hydroxylated monoclinic HfO$_2$ ($\bar{1}$11) facet with 2.3 terminal OH and 2.3 μ-OH groups per nm², surface O atom (bonded to Hf, and to Si of the adsorbate; accepting an H bond from O; level with the adsorbate-free surface's top heavy atom) beside the adsorbed product of the step O-SiMe2(NMe2)* + H2O → O-SiMe2(OH)* + HNMe2 (earlier: SiMe2(NMe2)2 binds at O-H and loses NMe2 as HNMe2), surface coverage 0.76 nm⁻²; r2SCAN on r2SCAN+rVV10 geometries (remark: the product may have lower forms); Q$_{Bader}$ of O (ground state): -1.50 e; O Bader charge (core-hole state, incl. hole charge): -0.86 e
alpha-Al$_2$O$_3$, carbon substitutional on aluminum (C$_{\mathrm{Al}}$), charge +1, atom: O with 1 C at 1.30 Å and 1 Al at 2.01 Å, 1.3 Å from the defect; r2SCAN; QTAIM atomic charge of O in the ground state: -1.38 e; change in O Bader charge relative to the perfect crystal: 0.29 e